Computed values

According to r2SCAN+D3(BJ), a two-dimensional structure of Hf2TaS3Te3 (Cm, No. 8) (1 layer) has a nearest-neighbor distance averaged over all atoms of 2.606 angstrom, a thickness t measured between outermost atomic centres of 3.857 angstrom, an a-axis lattice constant of 3.686 angstrom and a b of 19.15 angstrom.
At the MS0 level, a platinum dopant on a zinc site in cubic zinc sulfide (1 in 16) shows a net spin magnetization integrated over the cell of 2 μB and a largest on-site spin moment of 0.912 μB.
According to r2SCAN+rVV10, a neutral phosphorus vacancy defect in MnVP2O8F2 (P-1, No. 2) (28-atom cell, from the pure elements) (remark: doubtful) has a formation enthalpy of 11.90 eV.
At the r2SCAN+rVV10 level, a fluorine dopant on an oxygen site (next to 1 V) in FeVO4 (iron vanadate) (Imma, No. 74) (1 in 16) shows a net spin magnetization integrated over the cell of 1 μB and a largest on-site spin moment of 3.970 μB.
At the PBEsol level, Ag4Sn (1 0 1) (I4/m, No. 87) (3.5 Å film) shows an E_surf of 1.04 J/m².
At the PBEsol level, Ag substituting for Cd in CdZn4SeTe4 (Cm) (1 in 5) shows a substitution energy of 1.23 eV.
At the HSE06 level, a magnesium dopant on a cadmium site (site 1 of 4) in ordered Cd0.5Zn0.5S0.75Se0.25 (R3m, No. 160) (1 in 12) shows a calculated largest gap near EF of 1.567 eV and a calculated gap between the highest occupied and lowest unoccupied levels of 1.567 eV.
At the r2SCAN+D3(BJ)-ATM level, BaZn5 (Cmcm) shows a N(E) within ~0.4 eV of EF of 0.373 states/eV per atom.
At the HSE06 level, an indium dopant on a magnesium site in ordered Mg0.25Cd0.25Zn0.5Se (Pmm2, No. 25) (1 in 4) shows a calculated largest gap near EF of 1.793 eV and a calculated gap between the highest occupied and lowest unoccupied levels of 0.000 eV.
At the PBEsol level, the (11-20) surface plane of V2S3 (vanadium(III) sulfide) (R-3c, No. 167) (11.2 Å film) (remark: doubtful) shows a magnetization M of 0.05 Bohr magnetons per atom.
At the r2SCAN level, Fr2AgBiI6 (Fm-3m, No. 225) shows an a-axis lattice constant of 12.17 angstrom.
At the PET-MAD-S 1.6 (machine-learned potential) level, the (101) surface of CaGe3 (I4/mmm) (12.6 Å film) shows an E_surf of 0.63 J/m².
At the LDA level, a tungsten dopant on a molybdenum site in MoMn2Ga (P4/mmm, No. 123) (25% W) (remark: doubtful) shows a net spin magnetization integrated over the cell of 0.005 μB.
At the r2SCAN level, IrPtGe2 (P21/m, No. 11) shows a N(E) within ~0.4 eV of EF of 0.179 states/eV per atom.
According to r2SCAN, a bismuth dopant on a molybdenum site in MoAl5 (R-3c, No. 167) (1 in 8) has a N(E) within ~0.4 eV of EF of 0.339 states/eV per atom.
At the r2SCAN+SOC level, the (100) surface of Sr2Ag (Pnma) (8.8 Å film) shows an E_surf of 0.46 J/m².